First-principles data

Calculations on the (110) surface of Ti2WGa (space group Fm-3m) with r²SCAN yield an E_vac − E_F of 4.53 eV.
With r2SCAN+rVV10, against HSE06's band edges, we obtain for Ta_Se in Au₂(SeO₃)₂(SeO₄) (space group Cmc2₁) a defect donor level below the conduction band edge of 0.70 eV and an ionization energy of the deepest defect level, measured from the nearer band edge of 0.70 eV.
With r²SCAN, we obtain for CrPt8 (space group I4/mmm) a mean atomic volume of 15.1 Å^3/atom.
Calculations on Al₄C₂SeS (space group Pc) with evGW0 yield a computed band gap of 3.96 eV.